Computed values

Compound, System, Method, Remark, Result
bare Mo(110) slab, "AlCl3 adsorbed on a full inhibitor layer of butanethiol (bound by BuSH → C4H9S* + ½ H2; 5.9 per nm²), at a gas pressure of 10 Pa, in a 1.54 nm² simulation cell", transition-state theory on optB88-vdW//r²SCAN+rVV10, not checked against measurements; with estimated vibrations, "log10 of the equilibrium fractional coverage by the intact molecule at 250 °C, ignoring reactions -7.5"
Ru(0001) capped with a disordered RuO2 layer bearing 3.8 OH/nm² (ruthenium native-oxide model) vs. amorphous SiO2 with 4.1 OH/nm², "initial uptake of dicarbonyl(cyclopentadienyl)(ethyl)ruthenium with no inhibitor, precursor gas at 10 Pa", transition-state theory on optB88-vdW//r²SCAN+rVV10 (no better than guessing on published processes), "r2SCAN+rVV10 missed its lab check on sticking probabilities; first steps on ideal surfaces, not a film's selectivity; one patch of a glass that a learned potential made; the limits are for a further step that takes 1 s or no time; the slab has a lower form; this approach missed its lab check on selectivity; uptake on SiO2 is rough", "log₁₀ of uptake rate on oxidized Ru over SiO2 (lower limit, 250 °C) -0.2; log₁₀ of uptake rate on oxidized Ru over SiO2 (lower limit, 350 °C) -2.0; upper bound of the log10 uptake-rate ratio of oxidised Ru to SiO2 at 250 °C 2.9; upper bound of the log10 uptake-rate ratio of oxidised Ru to SiO2 at 350 °C 2.5"
bare Cu(111), "(tert-butylimido)tris(dimethylamido)tantalum adsorbed on a full inhibitor layer of butanethiol (bound by BuSH → C4H9S* + ½ H2; 6.1 per nm²), 1.48 nm² cell", transition-state theory on optB88-vdW//r²SCAN+rVV10, not checked against measurements; with estimated vibrations, log10 of the molecular desorption rate constant in s⁻¹ at 150 °C 11.4; log10 of the molecular desorption rate constant in s⁻¹ at 250 °C 13.0
amorphous Si3N4 with 4.3 NH2 and 4.3 NH per nm², "reaction N-H* + HfCl4 → N-HfCl3* + HCl at a full inhibitor layer of phenol (bound by phenol → C6H5O* + H*; 1.7 per nm²), less one molecule per cell,, 1.16 nm² cell, gas at 10 Pa", transition-state theory on optB88-vdW//r²SCAN+rVV10, not checked against measurements; its edge-sharing tetrahedra may be unusually reactive; one patch of a glass that a learned potential made; the slab has a lower form; with estimated vibrations, "log10 of the net rate per site in s⁻¹ at 150 °C, ignoring competing reactions 2.9; log10 of the net rate per site in s⁻¹ at 250 °C, ignoring competing reactions 4.1; log10 of the net rate per site in s⁻¹ at 350 °C, ignoring competing reactions 4.1"
"TiN(111), with a full layer of F in the places of the next N", "reaction F* + MoO2Cl2 → MoO2FCl2* (bound by one of its O in the place of that F), 0.93 nm² cell, gas at 10 Pa", transition-state theory on rev-vdW-DF2//r²SCAN+rVV10, "this method missed its lab check on sticking probabilities; a higher saddle may lie on the way; includes a rearrangement of the surface; other bonds change too; the product can fall back, so it assumes a further step that takes 1 s; the saddle may be that of another motion", "log10 of the net rate per site in s⁻¹ at 150 °C, ignoring competing reactions -2.3; log10 of the net rate per site in s⁻¹ at 250 °C, ignoring competing reactions -4.4; log10 of the net rate per site in s⁻¹ at 350 °C, ignoring competing reactions -5.8; log10 of the net rate per site in s⁻¹ at 450 °C, ignoring competing reactions -6.7"
Ru(0001) + (2×2)-O_hcp at θ = 1/4, "reaction [C4H9S]* + HfCl4 → Cl* + [C4H9S]HfCl3 at a full inhibitor layer of butanethiol (bound by BuSH → C4H9S* + ½ H2; 5.7 per nm²), at a gas pressure of 10 Pa, in a 1.76 nm² simulation cell", transition-state theory on r²SCAN+rVV10, "not checked against measurements; from a constrained structure, not a true saddle; the top may be a constrained point on the way into the layer; with estimated vibrations", "log10 of the net rate per site in s⁻¹ at 150 °C, ignoring competing reactions -23.8; log10 of the net rate per site in s⁻¹ at 250 °C, ignoring competing reactions -19.4; log10 of the net rate per site in s⁻¹ at 350 °C, ignoring competing reactions -16.3"
amorphous HfO2 with 6.7 OH/nm², "reaction O-H* + HfI4 → O-HfI3* + HI at a full inhibitor layer of (dimethylamino)trimethylsilane (bound by SiMe3(NMe2) + H* → SiC3H9* + C2H7N; 2.5 per nm²), less one molecule per cell,, at a gas pressure of 10 Pa, in a 1.19 nm² simulation cell", transition-state theory on r²SCAN+rVV10, "not checked against measurements; a higher saddle may lie on the way; a lower path may exist; from a constrained structure, not a true saddle; one patch of a glass that a learned potential made; the rate leaves out the wait in a deeper state, so may be far too fast; the top may be a constrained point on the way into the layer; with estimated vibrations", "E_a(from adsorbed state, 250 °C) in the Arrhenius rate law 1.00 eV; log10 of the prefactor of the reaction from the adsorbed state in s⁻¹ at 250 °C 12.8; log10(k/s⁻¹) from the adsorbed state at 250 °C 3.2"
"amorphous WO3 with 4.1 OH per nm² (a model of tungsten's native oxide), carrying the product of O-H* + Mo(cht)(CO)3 → O-Mo(CO)3(cht·H)*", "reaction Mo(CO)3(cht·H)* + H2 → MoH(CO)3* + cht·H2, simulation cell cross-section 1.46 nm²", optB88-vdW//r²SCAN+rVV10, not checked against measurements; a higher saddle may lie on the way; one patch of a glass that a learned potential made; the precursor's own reaction is doubtful, activation energy from the adsorbed state 1.29 eV; energy of the transition state with respect to the separated reactants 1.16 eV
bare W(110) slab, "WF6 adsorbed on a full inhibitor layer of bis(dimethylamino)dimethylsilane (bound by SiMe2(NMe2)2 → SiC4H12N* + C2H6N*; 1.3 per nm²), simulation cell cross-section 1.48 nm²", r²SCAN+rVV10, "not checked against measurements; the inhibitors move aside, over an unknown barrier", molecular adsorption energy (negative if bound) -1.24 eV
amorphous SiO2 with 4.1 OH/nm², "reaction O-[C6H15Si]* + Ru(EtCp)2 → O-Ru(EtCp)* + [C6H15Si]EtCp (Ru(EtCp)2 = bis(ethylcyclopentadienyl)ruthenium) at a full inhibitor layer of (tert-butyl)(dimethylamino)dimethylsilane (bound by SiMe2(tBu)(NMe2) + H* → SiC6H15* + C2H7N; 2.1 per nm²), less one molecule per cell,, at a gas pressure of 10 Pa, in a 1.45 nm² simulation cell", transition-state theory on ωB97M-V//r²SCAN+rVV10, "not checked against measurements; from a constrained structure, not a true saddle; one patch of a glass that a learned potential made; the final products' energy is unknown; the slab has a lower form; with estimated vibrations", "log10 of the net rate per site in s⁻¹ at 150 °C, ignoring competing reactions -54.1; log10 of the net rate per site in s⁻¹ at 250 °C, ignoring competing reactions -44.4; log10 of the net rate per site in s⁻¹ at 350 °C, ignoring competing reactions -37.8"
amorphous InGaZnO4 with 6.9 OH/nm², "tricarbonyl(2,3-dimethylbutadiene)ruthenium adsorbed, simulation cell cross-section 1.16 nm²", r²SCAN+rVV10, not checked against measurements; one patch of a glass that a learned potential made; the slab has a lower form, molecular adsorption energy (negative if bound) -0.93 eV
Si(100)-(2×1) surface with one OH and one H per dimer and all OH groups aligned on one side of the row, "HfCl4 adsorbed on a full inhibitor layer of (dimethylamino)trimethylsilane (bound by SiMe3(NMe2) + H* → SiC3H9* + C2H7N; 3.4 per nm²), at a gas pressure of 10 Pa, in a 1.18 nm² simulation cell", transition-state theory on HSE06-D3(BJ)//r²SCAN+rVV10, not checked against measurements; with estimated vibrations, "log10 of the equilibrium fractional coverage by the intact molecule at 250 °C, ignoring reactions -9.5"
bare Ir(111), "reaction Hf(NMe2)4 → C8H23HfN4* + H* (by C-H scission; Hf(NMe2)4 = tetrakis(dimethylamido)hafnium), 1.02 nm² cell, gas at 10 Pa", transition-state theory on r²SCAN+rVV10, this method missed its lab check on sticking probabilities; crowded by its periodic images, "E_a(from adsorbed state, 250 °C) in the Arrhenius rate law 0.52 eV; log10 of the prefactor of the reaction from the adsorbed state in s⁻¹ at 250 °C 12.6; log10(k/s⁻¹) from the adsorbed state at 250 °C 7.6; decadic logarithm of the reverse reaction rate constant, k in s⁻¹, at 250 °C 3.2; log10 of the reactive sticking probability at 250 °C 0.0"
bare C54-TiSi2(001), "H2O adsorbed on a full inhibitor layer of acetic acid (bound by AcOH → C2H3O2* + H*; 3.2 per nm²), 1.57 nm² cell", r²SCAN+rVV10, this method missed its lab check on layers' densities and losses; includes a rearrangement of the surface; the slab has a lower form, molecular adsorption energy (negative if bound) -0.89 eV
"Cu2O(100) with 5.6 bridging OH per nm² (a model of copper's native oxide), carrying the product of O-H* + Mo(MeCp)(CO)2(NO) → O-Mo(CO)2(NO)* + MeCpH", "reaction Mo(CO)2(NO)* + H2 → Mo(CO)(NO)(H2)* + CO, simulation cell cross-section 1.43 nm²", rev-vdW-DF2//r²SCAN+rVV10, not checked against measurements; a higher saddle may lie on the way; the reference surface relaxed to a lower form; the surface rearranged as it relaxed, energy of the transition state with respect to the separated reactants 1.36 eV
"native oxide of molybdenum, modeled as amorphous MoO3 with 4.1 OH per nm²", "MoO2Cl2 adsorbed on a full inhibitor layer of acetic acid (bound by AcOH + OH* → C2H3O2* + H2O; 4.1 per nm²), less one molecule per cell,, at a gas pressure of 10 Pa, in a 1.46 nm² simulation cell", transition-state theory on ωB97M-V//r²SCAN+rVV10, not checked against measurements; a structure isn't fully relaxed; one patch of a glass that a learned potential made; the reference layer relaxed to a lower form; with estimated vibrations, "log10 of the equilibrium fractional coverage by the intact molecule at 400 °C, ignoring reactions -9.4"